* tetragonal Rb2NaLiS2 (P-4m2): PBEsol (remark: without LO-TO splitting) highest zone-center phonon 306 cm⁻¹